Simulation summary

Q: What does hybrid DFT (HSE06) give for La2Sb(001) surface (Pnma, #62) (15.7 Å film) (remark: doubtful: it includes the strain energy of another functional's geometry)?
A: The surface energy is 0.83 J/m2.

Q: What does r2SCAN+rVV10 give for HfZr3Pd2(110) surface (P4mm, #99) (9.3 Å film) (remark: doubtful: it includes the strain energy of another functional's geometry)?
A: The surface energy is 2.07 J/m2.

Task: estimate the DFT (PBEsol) result for TaW3Mo4(010) surface (Immm, #71) (11.2 Å film).
Answer: surface energy 3.27 J/m2

Q: What does DFT (r2SCAN) give for VRh2Ga(110) surface (P4/mmm, #123) (7.9 Å film)?
A: The surface energy is 2.12 J/m2.

Task: estimate the HSEsol result for TaNb6Mo2(100) surface (C2/m, #12) (14.6 Å film) (remark: doubtful: it includes the strain energy of another functional's geometry).
Answer: surface energy 3.21 J/m2

Task: estimate the optB88-vdW result for Y2PdGe2(100) surface (P4/mbm, #127) (10.1 Å film) (remark: doubtful: it includes the strain energy of another functional's geometry).
Answer: surface energy 1.30 J/m2

Q: What does BEEF-vdW give for the (11-20) surface of CoNi (P-6m2) (6.1 Å film)?
A: The surface energy is 2.43 J/m2.

Task: estimate the DFT (PBEsol) result for TaW2Mo4(110) surface (I4mm, #107) (8.9 Å film).
Answer: surface energy 3.25 J/m2

Task: estimate the hybrid DFT (HSE06) result for Ti3Nb(010) surface (Amm2, #38) (9.5 Å film) (remark: doubtful: it includes the strain energy of another functional's geometry).
Answer: surface energy 1.90 J/m2

Q: What does DFT (r2SCAN) give for Hf2Pt2AlSb(110) surface (I-42d, #122) (4.4 Å film)?
A: The surface energy is 1.83 J/m2.

Task: estimate the GAM result for BaZn2Al(11-20) surface (R-3m, #166) (6.6 Å film) (remark: doubtful: it includes the strain energy of another functional's geometry).
Answer: surface energy 0.62 J/m2

Task: estimate the DFT (r2SCAN) result for the (100) surface of SrMg2In6 (Immm) (6.7 Å film) (remark: doubtful: the cells may differ in a second way, such as a distortion that only some of them made, so their differences needn't come from the stated change).
Answer: surface energy 0.68 J/m2

Q: What does DFT (PBEsol) give for Bi2SeO6(110) surface (Ccce, #68) (5.3 Å film)?
A: The surface energy is 0.25 J/m2.

Task: estimate the DFT (PBEsol) result for MoCo5Pt6(001) surface (Immm, #71) (5.7 Å film).
Answer: surface energy 2.58 J/m2

Task: estimate the rVV10 result for PdSnSe2(11-20) surface (R-3m, #166) (3.9 Å film) (remark: doubtful: it includes the strain energy of another functional's geometry).
Answer: surface energy 0.44 J/m2

Task: estimate the r2SCAN+rVV10 result for Cs2NiCl5(100) surface (I4mm, #107) (10.8 Å film) (remark: doubtful: it includes the strain energy of another functional's geometry).
Answer: surface energy 0.19 J/m2

Q: What does DFT (LDA) give for CsPSSe2(110) surface (Immm, #71) (11.4 Å film) (remark: doubtful: it includes the strain energy of another functional's geometry)?
A: The surface energy is 0.12 J/m2.

Q: What does hybrid DFT (HSE06) give for the (001) surface of Sr3Cu2Ge3 (Cmcm) (7.9 Å film) (remark: doubtful: it includes the strain energy of another functional's geometry)?
A: The surface energy is 1.03 J/m2.

Task: estimate the HSEsol result for Ti2NiAl(100) surface (I4/mmm, #139) (4.1 Å film) (remark: doubtful: it includes the strain energy of another functional's geometry).
Answer: surface energy 1.97 J/m2

Q: What does EAM (force field) give for W5Mo(110) surface (C2/m, #12) (6.0 Å film)?
A: The surface energy is 2.97 J/m2.

Task: estimate the hybrid DFT (HSE06) result for AcZnAsO(100) surface (P4/nmm, #129) (8.3 Å film).
Answer: surface energy 0.83 J/m2

Q: What does hybrid DFT (HSE06) give for RbBaBr3(100) surface (Pmmn, #59) (12.2 Å film)?
A: The surface energy is 0.20 J/m2.

Task: estimate the DFT (r2SCAN) result for BaSr2RhO5(100) surface (Immm, #71) (7.6 Å film).
Answer: surface energy 1.04 J/m2

Q: What does hybrid DFT (HSE06) give for SrPt2SnAs(010) surface (P21/m, #11) (8.9 Å film) (remark: doubtful: it includes the strain energy of another functional's geometry)?
A: The surface energy is 0.73 J/m2.